TiPt4Se10 (space group P-3m1), neutral Pt vacancy (site 1 of 2), periodic cell with 45 atoms
functional: r²SCAN
DOS near EF (about ±0.4 eV): 0.339 states/eV per atom